Computed values

r2SCAN+rVV10 run on MoTe2 (001) [P21/m] deposited on ScSb (100) [Fm-3m] finished: interface separation energy = 0.36 J m⁻², shortest distance across the interface = 3.11 Å, work function difference (film minus the substrate) = 0.35 eV